Simulation summary

CdInGaSe₂Te₂ (space group C2, #5), pressurized to 1 GPa | r2SCAN | lowest optical phonon frequency at Γ (imaginary shown as negative): 49.16 cm⁻¹ | ⟨ε∞⟩: 7.503 | orientationally averaged refractive index in the long-wavelength limit: 2.739
Ba₂ZnPb (space group Fm-3m, #225) | PBEsol+D3(BJ) | ΔEf: -0.42 eV per atom
TiCoPtAl (space group F222, #22) | PBEsol | mean atomic volume: 13.4 Å3/atom
W₂CSe₂ (space group R-3m, #166) | HSE06+D3(BJ) | theoretical band-gap energy: 0.00 eV
TaTiSi₂C₄ (space group P3m1, #156) | r2SCAN | ΔEf: -0.20 eV per atom
Sn₂Se (space group P6₃/mmc, #194) | HISS (remark: doubtful: it relaxed to a cell whose proportions differ from the given one's by over 8%) | lowest optical phonon frequency at Γ (imaginary shown as negative): -72.95 cm⁻¹
GaAl6P3As4 (space group C2/m) | PBEsol | lattice constant a: 12.15 Å | unit cell dimension b: 3.627 Å | c-axis length: 11.00 Å | density: 4.292 g/cc | mean distance to the closest neighbouring atom: 2.536 Å | interaxial angle β in the conventional cell: 94.99 °
EuIr3B2 (space group P6/mmm) | HSE06 | average DOS within approximately ±0.2 eV of the Fermi level: 0.151 states/eV per atom | electron spin polarization in an energy window around EF: 19.30 % | isotropic shear modulus μ (Hill approximation): 149.7 GPa | Young's modulus E in the Hill approximation: 373.4 GPa | single-crystal elastic constant C11: 439.5 GPa | single-crystal elastic constant C12: 150.7 GPa
LiSnP (space group P3m1) | rev-vdW-DF2 | ΔEf: -0.33 eV per atom
ZrNiSi (space group P4/nmm, #129) | MACE-MPA-0 (machine-learned potential) | lowest optical phonon frequency at Γ (imaginary shown as negative): 143.8 cm⁻¹
ScAl₂N₃ (space group I-4m2, #119), under uniaxial strain of -0.75% in the [100] direction | PBEsol | mean atomic volume: 11.6 Å3/atom
CaZnSi (space group Imma) | PET-OMAD-S (machine-learned potential) | isotropic shear modulus μ (Hill approximation): 40.78 GPa | Young's modulus E in the Hill approximation: 100.7 GPa | isotropic Poisson ratio (VRH): 0.234 | longitudinal wave velocity of the polycrystalline aggregate: 5.361 km/s | transverse wave speed cT in a polycrystalline solid: 3.157 km/s | Debye temperature from elastic constants: 397.0 K
CuSnAs₂ (space group I-42d, #122) | HSE06 | ΔEf: 0.00 eV per atom
Ti₂Rh₂CoNi₃ (space group Fmmm, #69) | r2SCAN | mean separation ⟨d⟩ between nickel and its 12 closest neighbors: 2.599 Å
TaIr2In (space group I4/mmm) | PBEsol (remark: doubtful) | isotropically averaged Drude plasma energy: 3.091 eV | in-plane Drude plasma frequency: 1.970 eV | orientation-averaged ρλ product: 28.20 10⁻¹⁶ Ω m² | in-plane ρλ product: 50.15 10⁻¹⁶ Ω m²
ordered ScSe₀.₅S₀.₅ (space group P6₃/mmc, #194) | HSE06 (remark: without LO-TO splitting) | top zone-centre optical mode: 369 cm⁻¹
Mg₂Cd₃Se₂Te₃ (space group Imm2, #44), pressurized to 2 GPa | TASK | theoretical smallest valence-to-conduction band gap at the same k-point: 2.548 eV
delafossite AgInO₂, +2.4% strain along the [1-100] axis, no transverse cell relaxation | PBEsol | theoretical band-gap energy: 0.20 eV; vs experiment: unstrained AgInO2 (α, delafossite, R-3m): band gap 1.92 eV
CaMg2S3 (space group Immm) | PBEsol | static εr: 16.7
MgZn₂WAs₄ (space group I-42m, #121) | PET-OMat-S (machine-learned potential) | mean atomic volume: 24.7 Å3/atom
BiSCl (space group P3m1) | r2SCAN+D3(BJ) (remark: without LO-TO splitting) | top zone-centre optical mode: 268 cm⁻¹
GdScO₂ (space group R-3m, #166), pressurized to 8 GPa | optB86b-vdW+U | total magnetic moment per atom: 1.75 μB per atom
Ca2In2S5 (space group P-3m1), -1.6% biaxial strain in the (0001) plane | HSE06+D3 | lattice constant a: 3.951 Å | c-axis length: 16.47 Å | density: 3.506 g/cc | mean distance to the closest neighbouring atom: 2.533 Å | shortest In–neighbor distance in the first coordination shell: 2.356 Å | longest In bond length in the first coordination shell: 2.520 Å
RbSnBr₃ (space group R-3c, #167) | HSE06 | mean atomic volume: 38.5 Å3/atom